DFT results

Crystal & Space group & System & Theory & Remark & Result \\
\hline
TiO$_{2}$ & - & (110)-cut slab, thickness ≈ 8 Å, S substituted for the outermost O & DFT-PBE & doubtful & N(E) within ~0.2 eV of E$_{F}$ 0.204 states/eV per atom \\
MoIrCuAl$_{6}$ & #107 & (100) face, t$_{film}$ = 8.0 Å & DFT-PBE & - & N(E) within ~0.2 eV of E$_{F}$ 0.493 states/eV per atom \\
TiIrSi2 & Pmc21 & (010) surface, 4.6 Å film & DFT-r2SCAN & - & N(E) within ~0.2 eV of E$_{F}$ 0.611 states/eV per atom \\
Ca$_{2}$GaSb & #38 & (010) face, t$_{film}$ = 6.9 Å & PBE+D4 & - & N(E) within ~0.2 eV of E$_{F}$ 0.422 states/eV per atom \\
silver subfluoride (Ag2F) & P-3m1 & (11-20) surface, 7.4 Å film & DFT (LDA) & - & N(E) within ~0.2 eV of E$_{F}$ 0.141 states/eV per atom \\
SrCu$_{2}$Sb$_{2}$ & #129 & (100) face, t$_{film}$ = 11.5 Å & DFT-r2SCAN & - & N(E) within ~0.2 eV of E$_{F}$ 0.295 states/eV per atom \\
WMo & #65 & (010) face, t$_{film}$ = 6.7 Å & DFT-PBE & - & N(E) within ~0.2 eV of E$_{F}$ 0.868 states/eV per atom \\
D019 YAl$_{3}$ & #194 & (0001) face, t$_{film}$ = 9.1 Å & DFT-PBEsol & - & N(E) within ~0.2 eV of E$_{F}$ 0.684 states/eV per atom \\
CuO & P42/mmc & (101) surface, 7.7 Å film & DFT-PBE & - & N(E) within ~0.2 eV of E$_{F}$ 0.712 states/eV per atom \\
Ni$_{3}$S$_{2}$ & #155 & - & DFT-PBE & - & N(E) within ~0.2 eV of E$_{F}$ 0.426 states/eV per atom \\
Ru & - & (10-10) film, about 9 Å thick, with Pd for the outermost Ru & DFT-PBE & - & N(E) within ~0.2 eV of E$_{F}$ 1.214 states/eV per atom \\
W$_{3}$GeSi$_{5}$ & #44 & (010) face, t$_{film}$ = 9.8 Å & DFT-PBE & - & N(E) within ~0.2 eV of E$_{F}$ 0.518 states/eV per atom \\
ScBC & - & (11-20) film, about 7 Å thick, with Hf for the outermost Sc & optB88-vdW & - & N(E) within ~0.2 eV of E$_{F}$ 0.257 states/eV per atom \\
CoAl$_{2}$ & #10 & - & DFT (LDA) & - & N(E) within ~0.2 eV of E$_{F}$ 0.538 states/eV per atom \\
RuPdZnPb & #99 & (110) face, t$_{film}$ = 4.6 Å & r²SCAN+SOC & doubtful & N(E) within ~0.2 eV of E$_{F}$ 0.420 states/eV per atom \\
FePt & #166 & (11$\bar{2}$0) face, t$_{film}$ = 5.4 Å & DFT-PBEsol & - & N(E) within ~0.2 eV of E$_{F}$ 0.949 states/eV per atom; spin polarization near the Fermi level -62.38 %; largest on-site spin moment 3.065 μ_B \\
B27 TiSi & - & (001) face, t$_{film}$ = 10.0 Å & DFT-PBEsol & - & N(E) within ~0.2 eV of E$_{F}$ 0.873 states/eV per atom \\
CaMnSn & P4/nmm & (100) surface, 8.9 Å film & DFT-r2SCAN & not the ground state & N(E) within ~0.2 eV of E$_{F}$ 0.690 states/eV per atom; spin polarization near the Fermi level -23.83 %; largest on-site spin moment 3.945 μ_B \\
TiRuNiAl & #99 & - & DFT-PBEsol & - & N(E) within ~0.2 eV of E$_{F}$ 0.374 states/eV per atom; Fermi velocity averaged over the Fermi surface 3.676 10⁵ m/s; Hill shear modulus 96.94 GPa; isotropic Young's modulus in the Voigt–Reuss–Hill (VRH) scheme 250.2 GPa; C$_{11}$ 319.9 GPa; C$_{12}$ 153.9 GPa \\
HfTiN$_{2}$ & #59 & (010) face, t$_{film}$ = 8.8 Å & DFT-PBEsol & - & N(E) within ~0.2 eV of E$_{F}$ 0.438 states/eV per atom \\
HfTeS2 & P21/m & sheet, 2 layers & vdW-DF-cx & - & N(E) within ~0.2 eV of E$_{F}$ 0.135 states/eV per atom \\
PtNiGe & #59 & (100) face, t$_{film}$ = 7.0 Å & DFT-r2SCAN & - & N(E) within ~0.2 eV of E$_{F}$ 0.657 states/eV per atom \\
LiFeAs & P4/nmm & - & r²SCAN+rVV10 & doubtful & N(E) within ~0.2 eV of E$_{F}$ 0.618 states/eV per atom \\
GeNiSi & - & (110)-cut slab, thickness ≈ 8 Å, Fe substituted for the outermost Si & AM05 & - & N(E) within ~0.2 eV of E$_{F}$ 0.624 states/eV per atom; spin polarization near the Fermi level -25.50 %; largest on-site spin moment 2.853 μ_B \\
Fe2CoNi & P4/mmm & - & DFT-PBE & - & N(E) within ~0.2 eV of E$_{F}$ 1.125 states/eV per atom; Fermi velocity averaged over the Fermi surface 2.462 10⁵ m/s; spin polarization near the Fermi level -74.83 %; largest on-site spin moment 2.649 μ_B \\
MnOF & #62 & nanosheet, 2 ML & r²SCAN+rVV10 & - & N(E) within ~0.2 eV of E$_{F}$ 0.159 states/eV per atom; spin polarization near the Fermi level 100 %; largest on-site spin moment 3.807 μ_B \\
VS$_{2}$ & #164 & - & LDA (VWN) & - & N(E) within ~0.2 eV of E$_{F}$ 0.683 states/eV per atom; Fermi velocity averaged over the Fermi surface 3.443 10⁵ m/s \\
Cr$_{2}$TiS$_{4}$ & #12 & - & DFT-r2SCAN & - & N(E) within ~0.2 eV of E$_{F}$ 0.408 states/eV per atom; spin polarization near the Fermi level 41.51 %; largest on-site spin moment 2.679 μ_B \\
Hf4ZrN5 & Immm & (010) surface, 4.5 Å film & DFT-PBEsol & - & N(E) within ~0.2 eV of E$_{F}$ 0.448 states/eV per atom \\
AlIr & #166 & (11$\bar{2}$0) face, t$_{film}$ = 4.2 Å & DFT (LDA) & doubtful & N(E) within ~0.2 eV of E$_{F}$ 1.125 states/eV per atom \\
V$_{2}$TaMoC$_{4}$ & #12 & - & vdW-DF-cx & - & N(E) within ~0.2 eV of E$_{F}$ 0.452 states/eV per atom \\
TaSTe & #160 & nanosheet, 4 ML & r²SCAN+rVV10 & - & N(E) within ~0.2 eV of E$_{F}$ 0.874 states/eV per atom \\